Calculated properties

## YbLa₂O₄I in P4/mmm, no. 123, +3% biaxial strain in the (001) plane
PBEsol results
remark: 4f levels left out
E_strain: 19.45 meV atom⁻¹
average of the two in-plane principal stresses (tension taken as positive): 5.525 GPa

## Nb₇C₂N₅ in Immm, no. 71
PBEsol results
near-Fermi-level density of states (DOS, window half-width ≈ 0.4 eV): 0.433 states/eV per atom

## Sr2FeZnO6 in Fm-3m
HSE06 results
magnetic moment: 0.40 μB per atom

## Al4NAs3 in Amm2, at 6 GPa
r²SCAN results
distance from aluminum to the furthest atom in its first coordination sphere: 2.319 Å
ΔV/V: -5.898 %

## Ni₉AuSn₂ in P3̄m1, no. 164
HSE06 results
remark: doubtful: it includes the strain energy of another functional's geometry
formation enthalpy: 0.02 eV atom⁻¹

## LiVPt₂ in P4/mmm, no. 123
MACE-MPA-0 (machine-learned potential) results
C44: 77.31 GPa
Poisson's ratio (Hill): 0.289
longitudinal sound velocity vl (polycrystalline): 4.039 km s⁻¹
isotropic aggregate VS: 2.200 km s⁻¹
elastic Debye temperature θD: 303.8 K

## LuBiO₂ in R3̄m, no. 166, -0.75% uniaxial strain along [0001]
PBEsol results
near-Fermi-level density of states (DOS, window half-width ≈ 0.2 eV): 0.130 states/eV per atom
E_strain: 0.819 meV atom⁻¹
uniaxial normal stress (compression negative): -1.822 GPa

## Ba₃SrNi₄O₈ in Imm2, no. 44, -1% uniaxial strain along [001]
r²SCAN results
E_strain: 0.697 meV atom⁻¹
uniaxial normal stress (compression negative): -1.330 GPa

## C6H11NO2 in Pna21, at 8 GPa
r2SCAN+D3(BJ) results
unit-cell parameter a: 10.21 Å
b: 5.729 Å
unit cell dimension c: 8.616 Å
mass density: 1.702 g/cc
mean nearest-neighbor separation: 1.104 Å
shortest O–neighbor distance in the first coordination shell: 1.251 Å

## NiSnBi in R3̄m, no. 166
rVV10 results
lowest optical-branch frequency at the BZ center (negative for an imaginary mode): 41.99 1/cm

## awaruite (Ni₃Fe), +1.5% biaxial strain in the (111) plane
HSE06 results
computed VBM–CBM gap: 0.00 eV

## CdSe in R-3m, on the lattice of CdTe
r2SCAN+D3(BJ) results
mh* (harmonic average over directions): 1.161 m_e
C11: 48.42 GPa
C12: 17.34 GPa
C13: -2.57 GPa
C33: -0.74 GPa
expt.: unstrained CdSe (P63mc): hole mass 0.6 m_e

## CuS₂C₂O₆F₆ in P1̄, no. 2
LDA results
largest single-site spin moment (m_max): 0.000 μB

## InAl₃Sb₃As in P3m1, no. 156
CAM-B3LYP results
mean atomic volume: 28.8 A^3/atom

## Cd₃MgO in Pm3̄m, no. 221
PBEsol results
mean atomic volume: 19.8 A^3/atom

## CsLiO₂ in C2/c, no. 15
sX-LDA results
computed minimum vertical band gap: 4.138 eV

## CsMnBr3 in Pm-3m
DD-RSH-CAM results
computed VBM–CBM gap: 4.81 eV

## Cd6MgZnS6Se2 in Fmm2, +3.6% biaxial strain in the (010) plane, other dimensions held
PET-MAD-S 1.6 (machine-learned potential) results
E_strain: 25.01 meV atom⁻¹
average of the two in-plane principal stresses (tension taken as positive): 4.123 GPa

## Sn₂SO₅ in P4̄2₁c, no. 114
HSE06 results
formation enthalpy: -1.37 eV atom⁻¹

## ZnCdSe₄ in P2₁/c, no. 14
PBEsol results
remark: doubtful
static εr: 22.5

## Mg7SnO8 in R-3m
LDA results
remark: doubtful: it includes the strain energy of another functional's geometry
formation enthalpy: -2.85 eV atom⁻¹

## C₈H₁₀N₂O₆ in P1, no. 1, at 4.5 GPa
HSE06+D3 results
computed VBM–CBM gap: 3.59 eV

## C4H9PO4S in Pc
r2SCAN+D3(BJ) results
shortest S–neighbor distance in the first coordination shell: 1.796 Å
distance from sulfur to the furthest atom in its first coordination sphere: 1.803 Å

## Ti₂V₂Si₂C in Cm, no. 8, at 6 GPa
PBEsol results
mean atomic volume: 12.6 A^3/atom

## In₂Al₂NAs₃ in Pmm2, no. 25, -2% uniaxial strain along [001]
r²SCAN results
distance from aluminum to the furthest atom in its first coordination sphere: 1.898 Å
mean strain normal to the load axis: 0.710 %

## Na₅BiO₅ in C2/m, no. 12
TASK results
conduction-band effective mass: 0.67 m_e

## Ti3SiC in Cmcm
SevenNet-l3i5 (machine-learned potential) results
remark: without LO-TO splitting
highest-frequency Γ mode without LO–TO splitting: 589 1/cm

## TiPd₃Au₂ in Cmmm, no. 65
HISS results
computed VBM–CBM gap: 0.00 eV

## Hf₂V₂SiGe in Cmmm, no. 65
BLYP results
remark: doubtful: it includes the strain energy of another functional's geometry
formation enthalpy: -0.50 eV atom⁻¹

## Ti₄CoCu in P4/mmm, no. 123, +1% biaxial strain in the (110) plane
PBEsol results
near-Fermi-level density of states (DOS, window half-width ≈ 0.2 eV): 0.658 states/eV per atom
spin polarization around the Fermi energy: -0.08 %
largest single-site spin moment (m_max): 0.360 μB
E_strain: 1.683 meV atom⁻¹
average of the two in-plane principal stresses (tension taken as positive): 1.945 GPa

## RbNaRuF₆ in P312, no. 149
SevenNet-0 (machine-learned potential) results
remark: without LO-TO splitting
highest-frequency Γ mode without LO–TO splitting: 537 1/cm

## MnFeGe₂ in P4/mmm, no. 123, on the lattice of MnFeSi2
PET-OMat-S (machine-learned potential) results
C44: 119.9 GPa
Poisson's ratio (Hill): 0.336
longitudinal sound velocity vl (polycrystalline): 6.915 km s⁻¹
isotropic aggregate VS: 3.433 km s⁻¹
elastic Debye temperature θD: 519.9 K